Within LAK ΔSCF on r²SCAN geometries, a Zn atom (with a share of the trapped electrons; neighbours O at 1.89, 1.94 and 2.07 Å; nearest metal In at 2.50 Å; 3.5 Å from the defect) at interstitial H (charge -1; as a hydroxyl; nearest metals Ga at 2.5 Å, Zn at 2.6 Å, Ga at 2.6 Å, In at 2.8 Å and Ga at 3.0 Å) in amorphous InGaZnO4 (cooled at 270 K/ps) (remark: not checked against measurements; a learned potential made the glass; metals trap two of the electrons, and in HSE06 such forms are almost never as stable as charge +1; includes a lasting rearrangement of the glass; without the cell's charged background, about 0.2 eV higher per unit of positive charge) is found to have an E$_{B}$(Zn 2p) − ⟨E$_{B}$(Zn 2p, defect-free film)⟩ of -0.47 eV.